Simulation summary

According to RPBE//rev-vdW-DF2, the step BH₃* → BH₂* + H* on hfac-precovered Ir(211) (1.6 hfac/nm²) (1.82 nm² cell, hfac: hexafluoroacetylacetonate) (remark: an adsorbed state may be short-lived; no saddle, as the path falls straight to the products; a reactant or product has no intact minimum; further bonds break past the saddle) has a proposed-path E_max relative to infinitely separated product adsorbates of 0.29 eV. According to RPBE//rev-vdW-DF2, the splitting of Al(CH₃)₃* into Al(CH₃)₂* and CH₃* on the aluminum-terminated (100) face of RuAl already carrying 22.3 adsorbed ruthenium atoms per square nanometer (cell cross-section 1.07 nm^2) (remark: the program warned about an electronic state; an adsorbed state may be short-lived; the surface itself rearranges; the layer rearranges into a lower form than its reference; the layer has a lower arrangement that the search missed; the layer is metastable; no saddle was found on the path) has a proposed-path E_max relative to infinitely separated product adsorbates of 0.63 eV. According to RPBE//rev-vdW-DF2, the reaction H2O2* → 2 OH* on Mo(110) precovered with 2.3 acac per nm² (1.75 nm² cell, acac: acetylacetonate) (remark: the layer rearranges into a lower form than its reference; the layer has a lower arrangement that the search missed; no saddle, as the path falls straight to the products; a reactant or product has no intact minimum) has a proposed-path E_max relative to infinitely separated product adsorbates of 4.62 eV. At the RPBE//rev-vdW-DF2 level, Si₃H₈* dissociation into SiH₃SiH₂SiH₂* and H* on Si-terminated NbSi₂(101̄2) with 5.2 preadsorbed I atoms per nm² (cell cross-section 1.53 nm^2) (remark: the layer rearranges into a higher form than its reference, and a lower one may exist; the surface itself rearranges; no saddle, as the path falls straight to the products) shows a proposed-path E_max relative to infinitely separated product adsorbates of 0.74 eV.